Simulation summary

r2SCAN with HSE06 band edges + a polaron self-interaction correction gives Y incorporated on the Al sublattice (Y_Al) in α-aluminum fluoride (remark: less sure for a partly filled d or f shell; the host's gap may be too narrow) an E(+1/0) - E_VBM of 1.92 eV and an E_CBM - E(+1/0) of 8.60 eV.
DD-r2SCAN gives Pd incorporated on the Si sublattice (Pd_Si) in zinc-blende Si0.5Ge0.5 [F-43m, No. 216] (an ordered alloy, in its lowest form at each charge) (remark: the same atoms are lower as another defect; the spin is unsure; not checked against measurements) an E(0/−1) - E_VBM of 0.71 eV, a d(ET − EV)/dp, 0/-1 level of 3 meV/GPa and a rate of change with pressure of EC − ET for the (0/-1) level of -19 meV/GPa.
HSE06 hybrid DFT gives oxygen ad-atom on a single freestanding sheet of 2H-phase MoTe2 (remark: the defect holds the carrier little better than the perfect sheet does; the same atoms are lower as another defect; a charge is only barely stable; such values missed their lab check) an E(0/−1) - E_VBM of 1.49 eV, an E_CBM - E(0/−1) of 0.08 eV and an ε(0/-1) vs. vacuum of -3.73 eV.
DD-RSH-CAM gives Ar at an interstitial site (Ar_i) in w-aluminum nitride (remark: the carriers may be the host's own; a lower state may be missing; not converged with the cell's size; this method missed its lab check) an E(+2/+1) - E_VBM of 1.89 eV, an E_CBM - E(+2/+1) of 4.51 eV, an E(+1/0) - E_VBM of 2.30 eV and an E_CBM - E(+1/0) of 4.10 eV.
DD-r2SCAN gives substitutional Cr (Cr_Si) in diamond cubic silicon [Fd-3m, No. 227] (net spin 2 μB at charge 0 and 3 μB at charge -1) (remark: may be a broken-symmetry spin state) an E(0/−1) - E_VBM of 0.92 eV and an E_CBM - E(0/−1) of 0.23 eV.
HSE06 hybrid DFT gives Cu on Zr's site in HfZrO4 [P21] (an ordered alloy) (remark: less sure for a partly filled d or f shell; the host's gap may be too narrow; this method missed its lab check) an E(+1/−1) - E_VBM of 1.24 eV, an E_CBM - E(+1/−1) of 4.51 eV, an E(−1/−2) - E_VBM of 1.42 eV, an E_CBM - E(−1/−2) of 4.33 eV, an E(−2/−3) - E_VBM of 4.02 eV and an E_CBM - E(−2/−3) of 1.73 eV.
HSE06 hybrid DFT predicts that Al on Nb's site in ferroelectric LiNbO3 [R3c] (remark: the host's gap is unsure) has an E(+4/+3) - E_VBM of 1.23 eV and an E_CBM - E(+4/+3) of 4.00 eV.
HSE06 hybrid DFT gives a vacancy of Pd in free-standing monolayer PdS2 (pentagonal) (remark: such values missed their lab check) an E(−1/−2) - E_VBM of 2.42 eV, an E_CBM - E(−1/−2) of -0.24 eV and an ε(-1/-2) vs. vacuum of -3.78 eV.
G₀W₀@r2SCAN + r2SCAN relaxation energies gives Sb on In's site in InAl7N8 [Cm] (an ordered alloy) (remark: the host's gap may be too narrow; not converged with the cell's size; not checked against measurements) an E(+2/+1) - E_VBM of 3.39 eV and an E(+1/0) - E_VBM of 3.45 eV.
DD-RSH-CAM predicts that C incorporated on the O sublattice (C_O) in cubic strontium titanate [Pm-3m, No. 221] has an E(+4/−2) - E_VBM of 3.27 eV and an E_CBM - E(+4/−2) of 1.00 eV.
HSE06 hybrid DFT predicts that H at an interstitial site (H_i) in monoclinic hafnium oxide [P21/c, No. 14] (remark: a lower state may be missing; the host's gap may be too narrow) has an E(+1/−1) - E_VBM of 4.05 eV and an E_CBM - E(+1/−1) of 1.63 eV.
HSE06 hybrid DFT predicts that erbium incorporated on the carbon sublattice in zinc blende SiC (remark: a less sure level; may be too deep; a lower state may be missing; a charge may not be stable; not checked against measurements; 4f levels left out) has an E(+1/0) - E_VBM of 1.82 eV and an E_CBM - E(+1/0) of 0.41 eV. Experimentally, SiC (4H, P63mc) has a defect level above the valence band of 0.75 eV (for Er, donor, DLTS). Experimentally, SiC (6H, P63mc) has a defect level above the valence band of 0.78 eV (for Er, donor, DLTS).
HSE06 hybrid DFT gives vanadium incorporated on the Zr sublattice in ferroelectric orthorhombic zirconia (remark: less sure for a partly filled d or f shell; the host's gap may be too narrow; this method missed its lab check) an E(+1/0) - E_VBM of 1.86 eV, an E_CBM - E(+1/0) of 3.67 eV, an E(0/−1) - E_VBM of 2.58 eV, an E_CBM - E(0/−1) of 2.95 eV, an E(−1/−2) - E_VBM of 4.39 eV and an E_CBM - E(−1/−2) of 1.14 eV.
HSE06 hybrid DFT predicts that O2 at an selenium site in freestanding monolayer 2H-WSe2 (remark: such values missed their lab check) has an E(0/−1) - E_VBM of 2.23 eV, an E_CBM - E(0/−1) of -0.16 eV and an ε(0/-1) vs. vacuum of -3.24 eV.
HSE06 hybrid DFT predicts that H incorporated on the O sublattice (H_O) in cuprite cuprous oxide (remark: spin-orbit coupling matters here, and is left out; a charge may not be stable; this method missed its lab check) has an E(+1/0) - E_VBM of 1.31 eV, an E_CBM - E(+1/0) of 0.72 eV, an E(0/−1) - E_VBM of 1.49 eV and an E_CBM - E(0/−1) of 0.54 eV.
HSE06 hybrid DFT predicts that the N–vacancy complex (N_O–V_Al) in α-alumina [R-3c, No. 167] (in its lowest form at each charge) (remark: its two charges lie on unlike sites or axes; not checked against measurements) has an E(−1/−3) - E_VBM of 3.01 eV, a d(ET − EV)/dp, -1/-3 level of 15 meV/GPa and a rate of change with pressure of EC − ET for the (-1/-3) level of 36 meV/GPa.